Simulation summary

[r2SCAN+rVV10 with HSE06 band edges] ZnBeTe2 [Pmn2_1], Zn_Te center, 2a position with (x, y, z) = (0, 0.1, 0.38): unpaired electron count at charge +2 = 0.00, unpaired electron count at charge +1 = 1, unpaired electron count at charge 0 = 0.00, unpaired electron count at charge -1 = 1, unpaired electron count at charge -2 = 0.00
[r2SCAN meta-GGA] BaNiS2 [P4/nmm], neutral Ba vacancy, Ba-rich: formation energy without structural relaxation = 6.59 eV, change in net magnetic moment = 0.3 μB
[r2SCAN+rVV10 with HSE06 band edges] ordered W0.5Mo0.5S2 [Cmm2], N_S center, site 4e, (x, y, z) = (0, 0.38, 0.83), μ limit with the lowest defect E_form: formation energy (E_F = E_g/2) = 0.98 eV
[r2SCAN meta-GGA] AuBe5-type HfNi5, (100)-oriented surface, top layer a half-occupied layer of Ni, then 2 Ni: surface relaxation Δz of the outer Ni atoms (relative to the slab center, outward positive) = -0.40 Å